Simulation summary

compound	space group	method	remark	energy to give off F2 [eV per molecule]
rhombohedral PbGeF6	R-3, #148	r2SCAN meta-GGA	the crystal is unstable	6.83
ZrSnF8	P42/m	r2SCAN meta-GGA	the crystal is unstable	4.63